{"formula": "tetragonal Ge2 Rh2 Sr1(101) slab", "sg": "I4/mmm", "case": "7.9 Å film", "xc": "PET-OMat-S (machine-learned potential)", "surface energy [J/m2]": 1.12}
{"formula": "β-cobalt metal(001) slab", "case": "19.1 Å film", "xc": "DFT (LDA)", "remark": "doubtful: it includes the strain energy of another functional's geometry", "surface energy [J/m2]": 3.16, "observed": "Co (Fm-3m): mean surface energy = 2.282 J/m² (high temperature, near melting point)"}